{"compound": "Ti2GeO6", "space_group": "C2/c, no. 15", "system": "(110) slab, film 7.7 angstroms in thickness", "method": "SG4", "electron affinity [eV]": 4.23}
{"compound": "CdSr2TeO6", "space_group": "C2/m, no. 12", "system": "(010) slab, film 11.5 angstroms in thickness", "method": "HSEsol", "electron affinity [eV]": 4.29}